amorphous InGaZnO_x (In/Ga/Zn molar ratio 5/1/3), O atom (bonded to 3 In and 1 Zn; 2.71 Å from the defect) at interstitial H (charge -1; as H on metal; nearest metals Zn at 1.7 Å, In at 1.7 Å, Zn at 2.5 Å, In at 3.1 Å and In at 3.3 Å) | HSE06 on r2SCAN geometries (remark: such values missed their lab check; a learned potential made the glass; usually not the lowest form at this charge) | ¹⁷O quadrupole coupling constant (C_Q) 2.41 MHz
amorphous InGaZnO4 of low density (5.53 g/cm³), O atom (bonded to 3 In and 1 Zn at 1.99 to 2.30 Å), defect-free, quenched sample 8 | r2SCAN with semicore states (remark: such values missed their lab check; a learned potential made the glass) | ¹⁷O quadrupole coupling constant (C_Q) -1.02 MHz
amorphous ternary oxide containing indium and zinc in a mole ratio of 1 to 3, O atom (bonded to 4 Zn; 2.62 Å from the defect) at interstitial H (charge +1; as a hydroxyl; nearest metals Zn at 2.3 Å, Zn at 2.4 Å, Zn at 2.4 Å, Zn at 2.6 Å and Zn at 2.6 Å) | LAK on r2SCAN geometries (remark: such values missed their lab check; a learned potential made the glass) | ¹⁷O quadrupole coupling constant (C_Q) 1.77 MHz
amorphous InGaZnO_x (In/Ga/Zn molar ratio 2/1/3), O atom (bonded to 2 In and 1 Zn at 1.96 to 2.06 Å), quenched sample no. 2, free of defects | DFT (r2SCAN) (remark: such values missed their lab check; a learned potential made the glass) | ¹⁷O quadrupole coupling constant (C_Q) -3.60 MHz | electric-field-gradient (EFG) asymmetry η 0.72
amorphous ternary oxide containing indium and gallium in a mole ratio of 3 to 1, O atom (bonded to 3 In and 1 Ga; 2.77 Å from the defect) at an O vacancy (charge 0; the missing O was bonded to 4 In; nearest metals In at 1.8 Å, In at 2.2 Å, In at 2.3 Å, In at 2.4 Å and Ga at 3.6 Å) | HSE06 on r2SCAN geometries (remark: such values missed their lab check; a learned potential made the glass) | ¹⁷O quadrupole coupling constant (C_Q) -3.25 MHz
amorphous InGaZnO_x (In/Ga/Zn molar ratio 4/2/3), O atom (bonded to 2 In, 1 Ga and 1 Zn; 3.21 Å from the defect) at an O vacancy holding one H (charge -1; as H on metal; the missing O was bonded to 3 In; nearest metals In at 1.4 Å, In at 2.1 Å, In at 2.3 Å, Zn at 2.9 Å and Zn at 3.3 Å) | HSE06 on r2SCAN geometries (remark: such values missed their lab check; a learned potential made the glass; it may ionize in a larger cell; metals trap two of the electrons, and in HSE06 such forms are almost never as stable as charge +1) | ¹⁷O quadrupole coupling constant (C_Q) 2.63 MHz
amorphous InGaZnO_x (In/Ga/Zn molar ratio 1/2/1), O atom (bonded to 2 In and 2 Ga; 3.27 Å from the defect) at an O vacancy (charge 0; the missing O was bonded to 1 In, 2 Ga and 1 Zn; nearest metals In at 1.4 Å, Ga at 1.8 Å, Zn at 2.5 Å, Ga at 2.5 Å and Ga at 3.5 Å) | DFT (r2SCAN) (remark: such values missed their lab check; a learned potential made the glass) | ¹⁷O quadrupole coupling constant (C_Q) -2.50 MHz | electric-field-gradient (EFG) asymmetry η 0.87
amorphous In-Ga-Zn oxide (In:Ga:Zn = 3:1:1), O atom (bonded to 2 In and 2 Zn; to 1 In and 3 Zn without the defect; 1.76 Å from the defect) at an O vacancy (charge +2; the missing O was bonded to 2 In and 2 Zn; nearest metals In at 2.0 Å, Zn at 2.3 Å, Zn at 2.3 Å, In at 3.0 Å and Zn at 3.4 Å) | HSE06 on r2SCAN geometries (remark: such values missed their lab check; a learned potential made the glass; includes a lasting rearrangement of the glass) | ¹⁷O quadrupole coupling constant (C_Q) 0.78 MHz
amorphous InGaZnO_x (In/Ga/Zn molar ratio 3/2/1), O atom (bonded to 3 In and 1 Ga at 1.94 to 2.36 Å), quenched sample no. 2, free of defects | HSE06 on r2SCAN geometries (remark: such values missed their lab check; a learned potential made the glass) | ¹⁷O quadrupole coupling constant (C_Q) 3.47 MHz
amorphous Ga-Zn oxide (Ga:Zn = 1:1), O atom (bonded to 2 Ga and 2 Zn; to 2 Ga and 1 Zn without the defect; 2.96 Å from the defect) at an O vacancy (charge 0; the missing O was bonded to 2 Ga and 1 Zn; nearest metals Ga at 1.4 Å, Zn at 1.8 Å, Ga at 2.1 Å, Ga at 3.3 Å and Zn at 3.3 Å) | DFT (r2SCAN) (remark: such values missed their lab check; a learned potential made the glass) | ¹⁷O quadrupole coupling constant (C_Q) -3.59 MHz | electric-field-gradient (EFG) asymmetry η 0.66
amorphous InGaZnO_x (In/Ga/Zn molar ratio 4/1/1), O atom (bonded to 4 In at 2.15 to 2.39 Å), quenched sample no. 4, free of defects | LAK on r2SCAN geometries (remark: such values missed their lab check; a learned potential made the glass) | ¹⁷O quadrupole coupling constant (C_Q) 2.58 MHz
amorphous InGaZnO_x (In/Ga/Zn molar ratio 5/1/6), O atom (bonded to 3 In and 1 Zn; 3.24 Å from the defect) at an O vacancy (charge 0; the missing O was bonded to 2 In and 2 Zn; nearest metals Zn at 1.7 Å, In at 1.8 Å, In at 2.0 Å, Zn at 2.4 Å and Zn at 3.1 Å) | LAK on r2SCAN geometries (remark: such values missed their lab check; a learned potential made the glass) | ¹⁷O quadrupole coupling constant (C_Q) -2.07 MHz